Calculated properties

C20H24Cl2N8Ru (space group I4) by hybrid DFT (HSE06) => computed E_gap 2.82 eV
intermetallic HfTiAu6 (space group Pmm2) by DFT (r2SCAN) => computed band gap with SOC 0.00 eV